Computed values

compound & space group & case & expt. & method & remark & result \\
\hline
tetragonal K2IClF2 & I4mm, no. 107 & - & - & HSE & - & highest zone-center phonon frequency of the computed cell 351.0 1/cm \\
cubic Al3La & Pm-3m, no. 221 & - & - & HSE & doubtful & mean density of states in a window of roughly ±0.2 eV centred on EF 0.370 states/eV per atom; mean Fermi speed 7.398 10⁵ m/s \\
tetragonal ordered Mo0.5W0.5S3 & P4cc, no. 103 & - & - & rev-vdW-DF2 & - & highest zone-center phonon frequency of the computed cell 545.8 1/cm \\
trigonal Nb2Ta2CN & P3m1, no. 156 & +1% biaxial strain in the (0001) plane & - & r²SCAN & - & mean density of states in a window of roughly ±0.2 eV centred on EF 0.382 states/eV per atom; total energy per atom referenced to zero strain 3.972 meV per atom; average of the two in-plane principal stresses (tension taken as positive) 4.502 GPa \\
wurtzite CdS & - & +2% uniaxial strain along [0001], other dimensions held & unstrained CdS (P63mc): static permittivity = 9.53 (compressional-mode transducer orientation) & r²SCAN & - & εs 9.2 \\
monoclinic Sr3Ba3S2Se4 & C2, no. 5 & - & - & GGA-PBEsol & without LO-TO splitting & highest Γ-point phonon frequency 197 1/cm \\
hexagonal GaCuZr4C2 & P-6m2, no. 187 & on the lattice of Ti4CuGaC2 & - & rMS-RPBEl & - & computed band gap Eg 0.00 eV \\
trigonal Ti2ZrSe6 & P-3m1, no. 164 & - & - & LDA (VWN) & - & mean density of states in a window of roughly ±0.2 eV centred on EF 0.292 states/eV per atom \\
ScBiSbInO6 & R3 & at 6 GPa & - & SevenNet-0 (machine-learned potential) & - & V/N 13.5 Å³/atom \\
triclinic La3Cs3Te2S4 & P1, no. 1 & - & - & GGA-PBEsol & - & εs 14.3 \\
trigonal Ti3C2N & P-3m1, no. 164 & - & - & HSEsol+SOC & - & V/N 9.6 Å³/atom \\
tetragonal ordered Mg0.5Cd0.5Sc4Zr & I4/mmm, no. 139 & - & - & GGA-PBEsol & - & mean density of states in a window of roughly ±0.4 eV centred on EF 1.400 states/eV per atom \\
hexagonal Al3Pt2Lu & P6/mmm, no. 191 & - & - & HSE & - & E_form -1.11 eV atom⁻¹ \\
AsTe2 & C2/m & - & - & PBEsol+D3(BJ) & without LO-TO splitting & highest Γ-point phonon frequency 195 1/cm \\
tetragonal ZnSiN2 & I-42d, no. 122 & - & - & SOGGA & - & θD from the mean sound velocity 747.0 K \\
rhombohedral WCu2Br6 & R-3, no. 148 & - & - & LDA & doubtful: a missing or small moment may come from starting with too little spin, or none & mean density of states in a window of roughly ±0.2 eV centred on EF 0.989 states/eV per atom; maximum local spin moment 0.000 Bohr magnetons \\
cubic Ir7Ti & Fm-3m, no. 225 & - & - & r²SCAN & - & V/N 14.2 Å³/atom \\
monoclinic ordered Mg0.25Cd0.5Zn0.25O & Pm, no. 6 & - & - & r²SCAN & - & CBM effective mass 0.19 m0 \\
tetragonal AuRh2Zr & P4/mmm, no. 123 & on the lattice of ZrRh2Cu & - & vdW-DF-cx & - & mean density of states in a window of roughly ±0.2 eV centred on EF 0.721 states/eV per atom; mean Fermi speed 3.545 10⁵ m/s \\
tetragonal AlGa3Sr & I4mm, no. 107 & - & - & GGA-PBEsol & - & mean density of states in a window of roughly ±0.2 eV centred on EF 0.223 states/eV per atom; polarization-averaged intraband plasma energy 4.647 eV; free-carrier plasma energy in the ab plane 5.341 eV; ωp ∥ c 2.779 eV; ρ × λ (directional average) 21.85 10⁻¹⁶ Ω m²; ab-plane ρ × λ 17.02 10⁻¹⁶ Ω m² \\
trigonal SrBe2As2 & P-3m1, no. 164 & - & - & HSE & without LO-TO splitting & highest Γ-point phonon frequency 474 1/cm \\
WRuIrRh & Pmmm & - & - & r²SCAN+rVV10 & - & V/N 14.1 Å³/atom \\
monoclinic Mo5Sc & C2/m, no. 12 & - & - & vdW-DF3-opt1 & - & mean density of states in a window of roughly ±0.2 eV centred on EF 0.684 states/eV per atom \\
tetragonal AgTiZr & I4mm, no. 107 & - & - & EAM (force field) & - & bulk modulus 102 GPa \\
trigonal Ga2SrGe2O8 & P-3, no. 147 & - & - & r²SCAN & - & density 4.209 g/cm3; mean distance to the closest neighbouring atom 1.807 Å; lattice parameter a 5.375 Å; lattice parameter c 7.888 Å; average distance d_avg from Ga to the 4 nearest atoms 1.831 Å \\
tetragonal ordered PdAl0.5Ga0.5 & P4/mmm, no. 123 & - & - & PET-OMat-S (machine-learned potential) & - & E_form -0.70 eV atom⁻¹ \\
triclinic H3F2 & P1, no. 1 & at 4.5 GPa & - & rVV10 & without LO-TO splitting & highest Γ-point phonon frequency 4380 1/cm \\
NbVO5 & Pmn21 & +0.8% biaxial strain in the (001) plane & - & r²SCAN & - & εs 70.2 \\
trigonal NaScTe2 & P-3m1, no. 164 & - & - & GGA-PBEsol & doubtful & average ε∞ 10.05; directionally averaged lattice thermal conductivity κL at 300 K 2.889 W/mK; κ_lat ⊥ c at 300 K 3.556 W/mK; directionally averaged lattice thermal conductivity at 300 K without isotope scattering 2.939 W/mK; long-wavelength index of refraction (isotropic average) 3.170 \\
tetragonal ordered Zr0.5Ti0.5PtSi & P-4m2, no. 115 & - & - & MACE-MPA-0+D3(BJ) (machine-learned potential) & - & modulus of rigidity (Hill average) 66.68 GPa; Hill-averaged Young's modulus 179.5 GPa; C11 287.1 GPa; C12 140.0 GPa; C13 156.5 GPa; C33 265.3 GPa \\
hexagonal Nb3Ta4 & P6/mmm, no. 191 & - & - & GGA-PBEsol & - & mean density of states in a window of roughly ±0.4 eV centred on EF 0.981 states/eV per atom; modulus of rigidity (Hill average) 49.81 GPa; Hill-averaged Young's modulus 137.6 GPa; C11 274.8 GPa; C12 149.1 GPa; C13 146.0 GPa \\
orthorhombic ordered Mg0.5Cd0.5S0.5Se0.5 & Pmm2, no. 25 & +0.8% biaxial strain in the (010) plane & - & r²SCAN & without LO-TO splitting & highest Γ-point phonon frequency 325 1/cm \\